First-principles data

gas-phase oxidative addition of SiH₂Cl₂ to IrCl(CO)₃ to form IrH(SiHCl₂)Cl(CO)₃; ωB97X-D3(BJ); Hirshfeld (stockholder) charge of iridium in the product 0.04 e
the gas-phase oxidative addition Ir(EtCp) + SiHCl3 → IrH(SiCl3)(EtCp); ωB97X-D3(BJ) (remark: an atom bridges the metal and another atom in the product); Hirshfeld (stockholder) charge of iridium in the product 0.00 e